First-principles data

Compound & Space group & System & Method & Remark & Result \\
\hline
monoclinic Ga$_{3}$AlN$_{3}$Sb & Cm & +1.2% (001) biaxial strain & DFT-PBEsol & - & density of states within about 0.2 eV of the Fermi level 0.044 states/eV per atom; energy relative to the unstrained cell 1.940 meV/atom; mean in-plane stress, positive in tension 1.787 GPa \\
tetragonal LaTi$_{2}$PdAu & I4mm & - & DFT-PBEsol & - & density of states within about 0.2 eV of the Fermi level 1.320 states/eV per atom; shear modulus (Hill average) 23.78 GPa; Young's modulus (Hill average) 66.46 GPa; elastic constant C11 147.1 GPa; elastic constant C12 74.90 GPa; elastic constant C13 101.5 GPa \\
orthorhombic Sb$_{3}$GaN$_{2}$As$_{2}$ & Amm2 & lattice parameters set to In$_{3}$GaN$_{2}$As$_{2}$ values & vdW-DF-cx & - & density of states within about 0.2 eV of the Fermi level 0.434 states/eV per atom \\
tetragonal YZr$_{2}$N$_{3}$ & I4/mmm & - & AM05 & - & density of states within about 0.2 eV of the Fermi level 0.265 states/eV per atom \\
tetragonal TiRh$_{2}$Ge$_{2}$ & I4/mmm & - & hybrid DFT (HSE06) & - & density of states within about 0.2 eV of the Fermi level 0.407 states/eV per atom; shear modulus (Hill average) 45.09 GPa; Young's modulus (Hill average) 124.6 GPa; elastic constant C11 230.3 GPa; elastic constant C12 156.5 GPa; elastic constant C13 126.8 GPa \\
BaAuP & P63/mmc & - & hybrid DFT (HSE06) & - & density of states within about 0.2 eV of the Fermi level 0.040 states/eV per atom \\
rhombohedral LiInTe$_{2}$ & R$\bar{3}$m & lattice parameters set to LiLuTe$_{2}$ values & DFT-PBEsol & - & density of states within about 0.2 eV of the Fermi level 0.309 states/eV per atom; mean Fermi velocity 3.456 10⁵ m/s \\
tetragonal MnAlSi & I4/mmm & - & optB86b-vdW & - & density of states within about 0.2 eV of the Fermi level 0.745 states/eV per atom \\
cubic VCu & Pm$\bar{3}$m & - & DFT-PBEsol & - & density of states within about 0.2 eV of the Fermi level 1.071 states/eV per atom; mean Fermi velocity 2.123 10⁵ m/s \\
CdSn3Se4 & P4/mmm & +1.5% shear strain between [100] and [001] & DFT (r2SCAN) & - & density of states within about 0.2 eV of the Fermi level 0.074 states/eV per atom; energy relative to the unstrained cell 0.328 meV/atom; shear stress 0.267 GPa \\
trigonal CsLiZnF$_{6}$ & P312 & - & MGGAC & - & density of states within about 0.2 eV of the Fermi level 1.126 states/eV per atom \\
tetragonal Hf$_{2}$Ge & I4/mcm & uniaxial strain ε = +3% along [100] & optB88-vdW & doubtful & density of states within about 0.2 eV of the Fermi level 0.372 states/eV per atom \\
trigonal Sc$_{3}$GeTe$_{2}$ & P$\bar{3}$m1 & - & rMS-RPBEl & - & density of states within about 0.2 eV of the Fermi level 0.410 states/eV per atom \\
Ga2AlPSb2 & P3m1 & +1% biaxial strain in the (10-10) plane & WC & - & density of states within about 0.2 eV of the Fermi level 0.043 states/eV per atom \\
NbAg4 & I4/m & -2% biaxial strain in the (001) plane & WC & - & density of states within about 0.2 eV of the Fermi level 0.883 states/eV per atom \\
B8 AlAs & - & - & DFT (LDA) & - & density of states within about 0.2 eV of the Fermi level 0.210 states/eV per atom; mean Fermi velocity 6.417 10⁵ m/s \\
YCo2Ge2 & I4/mmm & -1.5% biaxial strain in the (001) plane & DFT (LDA) & - & density of states within about 0.2 eV of the Fermi level 0.542 states/eV per atom; energy relative to the unstrained cell 4.880 meV/atom; mean in-plane stress, positive in tension -3.649 GPa \\
orthorhombic HfTi$_{2}$In & Pmmm & - & rev-vdW-DF2 & - & density of states within about 0.2 eV of the Fermi level 1.349 states/eV per atom; mean Fermi velocity 2.174 10⁵ m/s \\
tetragonal Ti$_{2}$MoB$_{2}$ & P4/mbm & - & DFT (r2SCAN) & - & density of states within about 0.2 eV of the Fermi level 0.465 states/eV per atom \\
rhombohedral Sn$_{2}$Si$_{7}$C & R3m & +1.5% (0001) biaxial strain & hybrid DFT (HSE06) & - & density of states within about 0.2 eV of the Fermi level 0.035 states/eV per atom; energy relative to the unstrained cell 5.818 meV/atom; mean in-plane stress, positive in tension 2.980 GPa \\
rhombohedral MoAl$_{4}$ & R$\bar{3}$m & - & optB88-vdW & - & density of states within about 0.2 eV of the Fermi level 0.454 states/eV per atom \\
hexagonal SbCu & P6$_{3}$/mmc & - & MS2 & - & density of states within about 0.2 eV of the Fermi level 0.420 states/eV per atom; mean Fermi velocity 7.960 10⁵ m/s \\
SrCa & R-3m & on the lattice of BaCa & DFT (r2SCAN) & - & density of states within about 0.2 eV of the Fermi level 1.280 states/eV per atom; mean Fermi velocity 4.056 10⁵ m/s; Drude plasma energy (mean over directions) 4.123 eV; Drude plasma energy (in the basal plane) 4.173 eV; Drude plasma energy (along c) 4.019 eV; resistivity times mean free path, ρλ (mean over directions) 14.02 10⁻¹⁶ Ω m² \\
hexagonal Ba$_{2}$CuAu & P6$_{3}$/mmc & uniaxial strain ε = +1.5% along [1$\bar{1}$00] & hybrid DFT (HSE06) & - & density of states within about 0.2 eV of the Fermi level 0.501 states/eV per atom; energy relative to the unstrained cell 0.933 meV/atom; uniaxial stress, positive in tension 0.522 GPa \\